{"compound": "isolated Ag adatom on Cu(110) under 3% biaxial compressive strain", "method": "r2SCAN+rVV10", "nearest-neighbour distance to Cu at the saddle point for the most facile hop [Å]": 2.45, "adatom z coordinate at the saddle point of the easiest hop, with the clean surface's topmost atom at z = 0 [Å]": 1.46, "Bader charge at the saddle point of the lowest-barrier hop [e]": -0.03, "absolute Hirshfeld spin moment of the adatom at the saddle point of the easiest hop [μ_B]": 0.00}